First-principles data

With r2SCAN+rVV10, we obtain for a free-standing Hf0.5Zr0.5O2 slab (parent phase: tetragonal P42/nmc, orientation: (001), cation layers: 6) ((hkl) in the 3.6 × 3.6 × 5.2 Å cell setting, Hf/Zr ordered in alternate planes, in-plane ε_xx = ε_yy = -3%, no adsorbates) (remark: not checked against measurements) an in-plane stress σ along the 4.91 Å cell vector (bulk reference at the same strain, + tensile, − compressive) of -20.02 GPa, a bulk stress σ_yy at the same strain (y in-plane and perpendicular to the 4.91 Å cell edge, tension positive) of -19.99 GPa, an abs(σ_xy) of the bulk at equal strain (x ∥ 4.91 Å cell edge, xy = film plane) of 0.05 GPa, a tensile (+) or compressive (−) surface stress along the cell's 4.91 Å axis of 3.92 N/m, a tension-positive surface stress at right angles to the cell's 4.91 Å side of 3.98 N/m and a shear surface stress abs(f_12) (axis 1 along the 4.91 Å lattice vector) of 5.80 N/m.